Computed values

Q: What does r2SCAN+rVV10 give for the etch step (*O)3Si(OH) + HF(g) + H2O(g) → (*O)2SiF(OH) + *OH + H2O(g) (HF breaking the Si-O back bond, with H2O as the proton's relay) on amorphous SiO2 with 1.4 free OH per nm² (at the Si that starts bonded to O at 1.62, O at 1.63, O at 1.65 and O at 1.66 Å, whose 1.66 Å bond breaks, 1.45 nm² cell) (remark: this method missed its lab check on barriers; one patch of a glass that a learned potential made; one site of one small amorphous model; the surface is metastable, as it has a lower form)?
A: The activation energy Ea with respect to the adsorbed reactant state is 0.56 eV.

Task: estimate the r2SCAN+rVV10 result for the etch step (*Ge)(*GeH)2Ge• + PF5(g) → (*Ge)(*GeH)2GeF + PF4(g) (the dangling bond taking F from PF5) on Ge(110) surface with each topmost Ge atom bonded to one H atom (simulation box with 1.36 nm² in-plane area) (remark: this method missed its lab check on barriers; a state is metallic, and so sensitive to the k-mesh; semilocal DFT tends to lower or remove radicals' barriers).
Answer: activation energy Ea with respect to the adsorbed reactant state 0.78 eV and overall energy barrier (largest increase from any state to a subsequent one, including desorption) 0.99 eV

Q: What does ωB97M-V//r2SCAN+rVV10 give for the ligand transfer F* + SiF2Cl2 → Cl* + SiF3Cl, which hands Cl to a top La atom (originally bonded to 9 F) on LaF3(0001) surface (periodic surface cell, 1.33 nm² in area) (remark: r2SCAN+rVV10 missed its lab check on barriers; a higher saddle may lie on the way; other bonds change too)?
A: The energy barrier from the adsorbed state is 0.46 eV.

Q: What does rev-vdW-DF2//r2SCAN+rVV10 give for the reaction O-H* + O-W(NtBu)2(NMe2)* → (O)2W(NtBu)2* + HNMe2 (later ligand exchange; following O-H* + W(NtBu)2(NMe2)2 → O-W(NtBu)2(NMe2)* + HNMe2; the grafted W is bonded to one O and two OH of the surface) on hydroxylated α-Al2O3(0001) surface with 15.3 nm⁻² of bridging OH (simulation box cross-sectional area: 1.37 nm2) (remark: r2SCAN+rVV10 missed its lab check on barriers)?
A: The activation energy is 0.05 eV and the ΔE‡_rev (adsorbed products → TS) is 0.14 eV.

Task: estimate the rev-vdW-DF2//r2SCAN+rVV10 result for the reaction CH3* + H* → CH4(g) (recombinative desorption) at two bonded surface atoms (Al-CH3 and Sb-H) on otherwise unpassivated AlSb(110) surface (slab model with a 1.61 nm² lateral cell) (remark: r2SCAN+rVV10 missed its lab check on barriers).
Answer: activation energy 1.14 eV and ΔE‡_rev (adsorbed products) 1.47 eV

Task: estimate the ωB97M-V//r2SCAN+rVV10 result for the ligand transfer F* + In(CH3)3 → CH3* + InF(CH3)2, which hands CH3 to a top Zr atom (originally bonded to 6 F) on ZrF4(-111) in the β phase (periodic surface cell, 1.80 nm² in area) (remark: r2SCAN+rVV10 missed its lab check on barriers; a higher saddle may lie on the way; a ligand has nearly transferred in the adsorbed state; a lower path may exist; the barrier may be largely the molecule's release from another site; the saddle may be that of another motion).
Answer: energy barrier from the adsorbed state 0.51 eV

Q: What does rev-vdW-DF2//r2SCAN+rVV10 give for the etch step CH3F(g) → CH3 (on 2 Cu) + F (on 2 Cu) (CH3F breaking its C-F bond) on Cu (110) surface, no adsorbates (periodic surface cell, 1.08 nm² in area) (remark: not checked against measurements; its electronic state is in doubt)?
A: The energy barrier from the adsorbed state is 1.23 eV, the transition-state energy relative to the separated reactants is 1.03 eV, the reverse barrier is 1.90 eV and the largest cumulative energy rise between any state and a later one on the reaction pathway is 1.23 eV.

Task: estimate the r2SCAN+rVV10 result for the ligand transfer F* + HBr → Br* + HF, which hands Br to a top In atom (originally bonded to 6 F) on InF3(01-12) (1.17 nm² cell) (remark: this method missed its lab check on barriers).
Answer: energy barrier from the adsorbed state 0.12 eV, transition-state energy relative to the separated reactants -0.30 eV and barrier for the reverse step, starting from the adsorbed products 0.85 eV